First-principles data

Task: estimate the DFT (PBE) result for the (100) surface plane of tetragonal TiNbO4 (P-42_1m, #113) (4.8 Å film).
Answer: surface energy per unit area 0.80 J/m²

Q: What does DFT (PBE) give for the (11-20) surface plane of rhombohedral Ba2N (R-3m, #166) (4.0 Å film)?
A: The surface energy per unit area is 0.15 J/m².

Task: estimate the SevenNet-l3i5 (machine-learned potential) result for the (11-20) surface plane of rhombohedral GeSiCSn (R3m, #160) (5.6 Å film).
Answer: surface energy per unit area 0.93 J/m²

Q: What does DFT (PBEsol) give for the (100) surface plane of tetragonal rutile VO2 (9.1 Å film)?
A: The surface energy per unit area is 0.71 J/m².

Q: What does DFT (PBE) give for the (111) surface plane of cubic Co3Mn (Pm-3m, #221) (7.9 Å film) (remark: doubtful: it includes the strain energy of another functional's geometry)?
A: The surface energy per unit area is 2.46 J/m².

Q: What does DFT (PBE) give for the (0001) surface of 4H-Ag (P63/mmc) (16.5 Å film)?
A: The surface energy per unit area is 0.84 J/m².
Measurements on Ag (Fm-3m) find a mean surface energy of 1.1 J/m².

Task: estimate the r2SCAN+rVV10 result for the (11-20) surface plane of trigonal MoSi3C4 (P3m1, #156) (4.6 Å film) (remark: doubtful: it includes the strain energy of another functional's geometry).
Answer: surface energy per unit area 2.71 J/m²

Task: estimate the PET-MAD-S 1.6 (machine-learned potential) result for the (11-20) surface of wurtzite HgS (P63mc) (10.4 Å film) (remark: doubtful: the cells may differ in a second way, such as a distortion that only some of them made, so their differences needn't come from the stated change).
Answer: surface energy per unit area 0.16 J/m²

Q: What does DFT (PBE) give for the (11-20) surface plane of hexagonal MoRh (P-6m2, #187) (8.2 Å film) (remark: doubtful: it includes the strain energy of another functional's geometry)?
A: The surface energy per unit area is 2.68 J/m².

Q: What does WC give for the (110) surface of NiCuAl2 (P4/mmm) (6.1 Å film) (remark: doubtful: it includes the strain energy of another functional's geometry)?
A: The surface energy per unit area is 1.45 J/m².

Task: estimate the DFT (PBE) result for the (0001) surface of TaGe2 (P6222) (13.6 Å film).
Answer: surface energy per unit area 1.71 J/m²

Task: estimate the PET-MAD-S 1.6 (machine-learned potential) result for the (101) surface plane of rutile GeO2 (P4_2/mnm, #136) (7.2 Å film).
Answer: surface energy per unit area 1.74 J/m²